Computed values

Li₄AlBO₂N₂ (111) [Pmmn, no. 59] by DFT (r2SCAN) => surface energy γ 0.99 J/m²
VFe (310) [I4/mcm, no. 140] by DFT (PBEsol) (remark: perhaps lowered by a distortion) => surface energy γ 2.65 J/m²